Calculated properties

1. YScAlN3 (#8), uniaxial [010] strain of +1%: DFT (LDA) (remark: doubtful: the gap is so narrow that the bands may be inverted) hole effective mass mh* harmonically averaged over directions 0.420 m_e